Computed values

Formula & Case & Functional & Remark & C_Q(¹⁷O) [MHz] & Electric field gradient asymmetry parameter \\
\hline
amorphous phase of In-Ga-Zn-O with 1:4:1 cation stoichiometry & O atom (bonded to 2 In and 1 Ga; 2.57 Å from the defect) at an O vacancy (charge 0; the missing O was bonded to 1 In and 2 Ga; nearest metals In at 1.2 Å, Ga at 1.6 Å, Ga at 3.2 Å, Ga at 3.3 Å and Ga at 3.4 Å) & r2SCAN & such values missed their lab check; a learned potential made the glass; includes a lasting rearrangement of the glass & 5.35 & 0.59 \\